Au5Ag6Al3 [P3m1]; SevenNet-0 (machine-learned potential) (remark: without LO-TO splitting); highest Γ-point phonon frequency: 322 cm⁻¹
tetragonal Ru2PtNi [P4mm]; r2SCAN; electronic density of states near the Fermi level (within about 0.2 eV): 1.172 states/eV per atom; average vF: 3.929 10⁵ m/s
orthorhombic InAlPSb [Pmm2]; PBE; calculated electronic band gap: 0.16 eV
cubic RbTaF3 [Pm-3m]; PBE (remark: doubtful: a missing or small moment may come from starting with too little spin, or none); electronic density of states near the Fermi level (within about 0.4 eV): 0.997 states/eV per atom; C11: 116.2 GPa; C12: 54.24 GPa; C44: -7.82 GPa; max. Γ phonon freq. (computed cell): 372.4 cm⁻¹
rhombohedral MgZnSe2 [R-3m], +2% axial strain in the [0001] direction; r2SCAN; harmonic average of the effective mass of holes over crystal directions: 0.593 m₀; energy difference ΔE with respect to the unstrained lattice: 2.815 meV/atom; uniaxial stress (tension positive): 2.426 GPa
CoSe2 [Pa-3], on the lattice of CoTe2; PBE; electronic density of states near the Fermi level (within about 0.4 eV): 0.806 states/eV per atom; spin polarization ratio near the Fermi energy: -4.95 %; largest atomic spin magnetic moment: 1.140 Bohr magnetons
rhombohedral BiSbSe3 [R3m]; r²SCAN+D4; calculated direct gap Eg,dir: 0.437 eV
cubic Ba2FeTeO6 [Fm-3m]; PBEsol; volume per atom: 13.6 Å^3/atom
orthorhombic InB5N6 [Amm2]; PBE+D3(BJ); volume per atom: 10.5 Å^3/atom
monoclinic RuPtInSb [Cm], biaxially strained by +2.4% in the (001) plane; r2SCAN; volume per atom: 19.9 Å^3/atom
Ga3AlO6 [R3], +3% biaxial strain in the (0001) plane; PBE; volume per atom: 10.2 Å^3/atom
hexagonal diamond Si [P63/mmc]; modified Tersoff (force field); arithmetic mean of the Voigt and Reuss shear moduli: 65.06 GPa; aggregate Young's modulus Y (VRH): 160.1 GPa; energy difference ΔE relative to the diamond-type (A4) structure: 0.000 meV/atom; Poisson's ratio (Voigt–Reuss–Hill average): 0.231; Vickers hardness predicted by an empirical model: 9.824 GPa; polycrystalline longitudinal sound velocity: 8.927 km s⁻¹; vs lab value: Si (Fd-3m): shear modulus = 65 GPa, Young's modulus = 165 GPa (single crystal, whisker), Poisson's ratio = 0.22 (298 K), longitudinal speed of sound = 9101 m/s; Si (cubic, Fd-3m): Knoop hardness = 1150 kgf/mm², or 11.28 GPa (298 K)